Calculated properties

Formula & Case & Functional & Remark & Screening function (2 Å apart) & Screening function (2.2 Å apart) & Screening function (2.4 Å apart) \\
\hline
free pair of neutral calcium and niobium atoms & lowest electronic state found, interaction energy divided by the bare nuclear Coulomb repulsion & scalar-relativistic r2SCAN & not checked against measurements & 0.000156 & -6.17e-05 & -0.000200 \\